Calculated properties

crystal & system & functional & remark & shortest bond length Ru-Ru [Å] & longest bond length Ru-Ru [Å] & bond length Ru-C (to the adsorbate) [Å] \\
\hline
clean Ru(0001) & surface Ru atom (bonded to 9 Ru, and to C of the adsorbate; 0.1 Å above the adsorbate-free surface's top heavy atom) beside the adsorbed product of the step Me* → CH2* + H* (earlier: Me is adsorbed alone), coverage 0.99 per nm² & r2SCAN+rVV10 & the product may have lower forms & 2.61 & 2.80 & 2.06 \\